First-principles data

Task: estimate the r²SCAN result for Bi3ScTi3O12 (#7).
Answer: m_h* (∥ b) 3.1 m0 and hole effective mass along the c axis 6.3 m0

Q: What does r²SCAN give for Nb2W (#69)?
A: The ε′(633 nm) is -3.3 and the imaginary part of the relative permittivity at 633 nm is 24.